Calculated properties

## amorphous SiO₂ with a surface Si-CH₃ density of 4.1 nm⁻², surface Si atom (bonded to 2 O and C, and to F of the adsorbate; 1.9 Å below the adsorbate-free surface's top heavy atom) beside reacted F2 (split into F (on Si) and CH3F (with CH3 from the slab, with no bond to the surface)), coverage 0.69 per nm²
r²SCAN+rVV10 results
remark: one small patch, and a learned potential made the glass; other products may be lower
minimum bond distance r_min(Si–O): 1.62 angstrom
largest bond length d(Si–O): 1.63 angstrom
d(Si–C): 1.82 angstrom
Si–F bond length to the adsorbate: 1.59 angstrom